DFT results

Calculations on the S_Si–Se_Si center in diamond cubic silicon [No. 227] (charge +1, spin 1/2, about C3v symmetry, nucleus: Si with 4 Si at 2.35 to 2.37 Å, 3.79 Å from the atom with the most spin, mean of 6 alike) with r2SCAN on HSE06 geometries (remark: probably depends on the cell's size; sensitive to the k-mesh; the isotropic part lacks core polarization) yield an A_iso(²⁹Si) of -13.3 MHz and a ²⁹Si dipolar hyperfine coupling T (A∥ = a_iso + 2T) of -0.63 MHz.

Calculations on a complex of B substituting for C and vanadium substituting for Si in 4H-silicon carbide (4H polytype, charge -1, spin 1/2, on the quasi-cubic site of C and the quasi-cubic site of Si, about Cs symmetry, nucleus: Si with 4 C at 1.85 to 1.89 Å, 3.1 Å from the atom with the most spin, mean of 2 alike) with HSE06 hybrid DFT (remark: a mean over unlike nuclei or directions; sensitive to the k-mesh; the isotropic part lacks core polarization) yield an A_iso(²⁹Si) of -26.9 MHz and a ²⁹Si dipolar hyperfine coupling T (A∥ = a_iso + 2T) of -1.61 MHz.